Simulation summary

Compound & Case & Method & Remark & Segregation energy from its most stable site in bulk Ir (negative if bound) [eV] \\
\hline
Cl diffusion along the coincidence interface of Ir(111) with two sheets of graphene & matched at 13:16 surface cells, rotated by 13.9°, graphene strained by -0.5% and -0.5% & rev-vdW-DF2 & the same calculation in r2SCAN missed its lab check; an idealized interface & -4.19 \\
H diffusion along the coincidence interface of Ir(111) with O-terminated α-quartz SiO$_2$(0001) & 13:4 supercell match, relative rotation 13.9°, with the strain (-0.4% and -0.4%) applied to SiO$_2$ & DFT (PBEsol) & the same calculation in r2SCAN missed its lab check; an idealized interface & -2.14 \\